Computed values

(101)-oriented CuO surface (P4_2/mmc, No. 131), 10.3 Å thick by PBE+D3(BJ) => density of states within about 0.2 eV of the Fermi energy 0.622 states/eV per atom